Q: What does r²SCAN give for Y3Pd3Ag2 (P63/mcm)?
A: The EFG tensor eigenvalue Vzz for Ag is -1.48 ×10²¹ V/m² and the EFG asymmetry parameter η at the Ag site is 0.00.